First-principles data

## reaction SiF3(NH2)(g) → SiF2(NH2)(g) + F(g)
PBE0-D3(BJ)//ωB97X-D3(BJ) results
remark: not checked against measurements
ΔE_diss(0 K): 6.75 eV

## the gas-phase reaction PbMe → Pb + Me
ωB97M(2)//PBE0-D3(BJ) results
remark: spin-orbit coupling is treated only roughly
bond dissociation enthalpy at 298 K: 145.5 kJ/mol

## hexagonal La-Mg-Cu compound LaMg4Cu (P-62m), r2SCAN-relaxed structure
r²SCAN results
product of bulk resistivity and electron mean free path for current along a, with constant mean free path: 36.2 ×10⁻¹⁶ Ω m²
resistivity–mean free path product for transport along c, constant-λ approximation: 9.89 ×10⁻¹⁶ Ω m²
resistivity-mean free path product ρλ in the constant-λ approximation (from the orientationally averaged conductivity): 19.2 ×10⁻¹⁶ Ω m²

## Ru(CH2CHCHCH)(PhEt) adsorbed on Ru(10-11), PhEt: ethylbenzene
optB88-vdW//rev-vdW-DF2 results
remark: the same calculation in rev-vdW-DF2 missed its lab check
formation energy E_f with respect to solid ruthenium and gaseous CH4 and H2: 8.78 eV

## combined attack of HF(aq) and H3O⁺(aq) that cleaves the Si–N bond in silicon nitride modeled as the cluster Si(NH2)(OH)2-N(SiH3)2, reactants plus 3 explicit H2O, preformed etchant complex conc. 1 M, associative mechanism
LC-ωPBE-D3(BJ)/SMD//B3LYP-D4 results
remark: this method missed its lab check; probably overstates the barrier, as another protonated group would leave first; ωB97M-V's Si-N barriers are far below those from measured etch rates
Gibbs free energy barrier at 25 °C (largest rise from the reactants or any preceding minimum): 22.8 kJ/mol
decadic logarithm of the Eyring–Polanyi rate per bond in s⁻¹ at 25 °C with the pre-formed etchant complex at 1 mol dm⁻³: 8.8

## a-Ta2O5 (4.7 OH/nm²), reaction O-H* + Ru(EtCp)(dmpd) → O-Ru(dmpd)* + EtCpH (Ru(EtCp)(dmpd) = (2,4-dimethylpentadienyl)(ethylcyclopentadienyl)ruthenium), 1.27 nm² periodic slab, gas held at 10 Pa
transition-state theory on HSE06-D3(BJ)//r2SCAN+rVV10 results
remark: r2SCAN+rVV10 missed its lab check on sticking probabilities; one patch of a glass that a learned potential made; the saddle may be that of another motion; the slab has a lower form; with estimated vibrations
common logarithm of the forward reaction rate coefficient (per second, from the adsorbed state) at 250 °C: -1.6

## Te-doped GaN (P63mc, 2.78% of N sites substituted, 1.2×10²¹ cm⁻³), neutral dopants in a periodic supercell, undoped r2SCAN lattice parameters, without SOC
HSE06 on r2SCAN geometries results
remark: not checked against measurements; the valence band edge is ill-defined
energy of the lowest VBM-derived level in the doped crystal relative to the undoped VBM: -0.237 eV
spectral weight (SW) of the lowest of the levels split from the top of the valence band: 51 %
doping-induced shift of the second-lowest VBM-derived level: 0.358 eV
VBM spectral weight (second split component from the bottom): 43 %

## detachment of C2H5 from surface-bound Al(C2H5), with both C2H5 and Al staying adsorbed, on Al/Co-terminated CoAl(110)
optB88-vdW//rev-vdW-DF2 results
remark: this method puts whole depositions too far uphill
reaction energy with each species adsorbed separately: 0.69 eV